First-principles data

At the RPBE//rev-vdW-DF2 level, CH₃CNHCH on Ru(101̄5) (remark: the same calculation in rev-vdW-DF2 missed its lab check; some starts fell apart, so it may be short-lived) shows a formation energy relative to CH₄(g), NH₃(g) and H₂(g) of 3.89 eV.